Simulation summary

Task: estimate the PBE0 result for Cu₂CdSiSSe₃ in Cm, #8 (remark: without LO-TO splitting).
Answer: top optical phonon 480 cm⁻¹

Q: What does SevenNet-l3i5 (machine-learned potential) give for Be₂HgZnTe₄ in Cm, #8 (remark: without LO-TO splitting)?
A: The top optical phonon is 389 cm⁻¹.

Q: What does PET-OMat-S+D3(BJ) (machine-learned potential) give for Cd5S4Te in I-4 (remark: without LO-TO splitting)?
A: The top optical phonon is 286 cm⁻¹.

Q: What does r2SCAN give for Nb2Ru in P-3m1 (at 2 GPa) (remark: without LO-TO splitting)?
A: The top optical phonon is 250 cm⁻¹.

Task: estimate the PBEsol result for GdTaO4 in P2/c (+2% biaxial strain in the (001) plane) (remark: without LO-TO splitting).
Answer: top optical phonon 775 cm⁻¹

Q: What does HSE06+D3 give for magnesium metastannate (MgSnO₃) in P2₁/m, #11 (with the lattice vectors of MgGeO₃) (remark: without LO-TO splitting)?
A: The top optical phonon is 842 cm⁻¹.

Task: estimate the PBEsol result for Sc₄PTe₄ in C2/m, #12 (remark: without LO-TO splitting).
Answer: top optical phonon 301 cm⁻¹

Task: estimate the PBEsol result for AgLi₂LaP₂ in P3̄m1, #164 (remark: without LO-TO splitting).
Answer: top optical phonon 429 cm⁻¹

Task: estimate the r2SCAN result for Mg₂CdHgZnTe₅ in Cm, #8 (remark: without LO-TO splitting).
Answer: top optical phonon 264 cm⁻¹

Task: estimate the r2SCAN result for La₅YO₉ in P31m, #157 (remark: without LO-TO splitting).
Answer: top optical phonon 524 cm⁻¹

Q: What does PBEsol give for CaPbWO₆ in P312, #149 (remark: without LO-TO splitting)?
A: The top optical phonon is 751 cm⁻¹.

Q: What does PET-OMAD-S (machine-learned potential) give for Ba2SeH2 in I4/mmm (remark: without LO-TO splitting)?
A: The top optical phonon is 837 cm⁻¹.

Task: estimate the HSE06 result for LaCuTe in P4/nmm (remark: without LO-TO splitting).
Answer: top optical phonon 142 cm⁻¹

Task: estimate the PBEsol result for CaNi₄O₈ in R3̄m, #166 (under biaxial strain of +0.5% in the (0001) plane) (remark: without LO-TO splitting).
Answer: top optical phonon 605 cm⁻¹

Task: estimate the r2SCAN result for TaAu in Cmme, #67 (under 20 GPa) (remark: without LO-TO splitting).
Answer: top optical phonon 216 cm⁻¹

Task: estimate the PET-MAD-S 1.6+D3(BJ) (machine-learned potential) result for MgCd₂HgTe₄ in P3m1, #156 (remark: without LO-TO splitting).
Answer: top optical phonon 271 cm⁻¹

Q: What does PBEsol give for CsK₂Cl₃ in P3̄m1, #164 (remark: without LO-TO splitting)?
A: The top optical phonon is 176 cm⁻¹.

Task: estimate the r2SCAN result for VPd3 in Pm-3m (+0.75% uniaxial strain along [111]) (remark: not the ground state; without LO-TO splitting).
Answer: top optical phonon 213 cm⁻¹

Q: What does r2SCAN give for SrCaCo₄Ge₄ in Cmmm, #65 (remark: without LO-TO splitting)?
A: The top optical phonon is 300 cm⁻¹.

Q: What does r2SCAN give for ZrSe in P4/nmm, #129 (remark: without LO-TO splitting)?
A: The top optical phonon is 213 cm⁻¹.

Q: What does HISS give for Mg₃SnS₄ in P4/mmm, #123 (remark: without LO-TO splitting)?
A: The top optical phonon is 329 cm⁻¹.

Task: estimate the MACE-MPA-0 (machine-learned potential) result for Rb2CsTcO4 in I-4 (remark: without LO-TO splitting).
Answer: top optical phonon 710 cm⁻¹

Q: What does r2SCAN give for LaAgPt₂Zn₂ in Cccm, #66 (with the lattice vectors of LaAgPt₂Al₂) (remark: without LO-TO splitting)?
A: The top optical phonon is 256 cm⁻¹.

Task: estimate the PET-OMat-S (machine-learned potential) result for Nb₄Pt in Fmmm, #69 (with the lattice vectors of Nb₄Ni) (remark: without LO-TO splitting).
Answer: top optical phonon 236 cm⁻¹

Task: estimate the HSE06 result for Pt2NiCuAl2 in R3m (remark: without LO-TO splitting).
Answer: top optical phonon 330 cm⁻¹

Task: estimate the r²SCAN+rVV10 result for Sn2O3 in R-3 (+2.4% biaxial strain in the (0001) plane) (remark: without LO-TO splitting).
Answer: top optical phonon 626 cm⁻¹

Task: estimate the PET-OMat-S (machine-learned potential) result for TiCo₄Ag₃ in I4/mmm, #139 (remark: without LO-TO splitting).
Answer: top optical phonon 252 cm⁻¹

Task: estimate the MACE-MPA-0 (machine-learned potential) result for Cd₂In₂O₅ in R3m, #160 (remark: without LO-TO splitting).
Answer: top optical phonon 545 cm⁻¹

Task: estimate the PBEsol result for GaAl₂Sb₃ in C222, #21 (remark: without LO-TO splitting).
Answer: top optical phonon 328 cm⁻¹

Q: What does r²SCAN+rVV10 give for W₂TiMoS₈ in Pmm2, #25 (remark: without LO-TO splitting)?
A: The top optical phonon is 446 cm⁻¹.

Task: estimate the PBEsol result for MnPt₄ in I4/m, #87 (remark: not the ground state; without LO-TO splitting).
Answer: top optical phonon 195 cm⁻¹

Task: estimate the MACE-MPA-0 (machine-learned potential) result for ZrTi3Si4 in Cm (+1% uniaxial strain along [100]) (remark: without LO-TO splitting).
Answer: top optical phonon 419 cm⁻¹